[r2SCAN meta-GGA] BaFeN2 (space group C2/c): heat of formation = -0.54 eV atom⁻¹
[r2SCAN meta-GGA] monoclinic Sr4Ca3Au2 (space group C2/m): heat of formation = -0.40 eV atom⁻¹